DFT results

With PBEsol on HSE06 geometries, we obtain for Se on As's site next to a vacancy of Ga in zinc-blende GaAs [F-43m] (charge -1, spin 1/2, about Cs symmetry, nucleus: As with 3 Ga at 2.43 to 2.47 Å, with the most spin, mean of 2 alike) (remark: probably depends on the cell's size; the isotropic part lacks core polarization; in a test radical the isotropic part was over 25% off the all-electron value) a ⁷⁵As isotropic hyperfine coupling constant a_iso of 265 MHz and an axial hyperfine interaction parameter b for ⁷⁵As (where A∥ = a + 2b) of 61.1 MHz.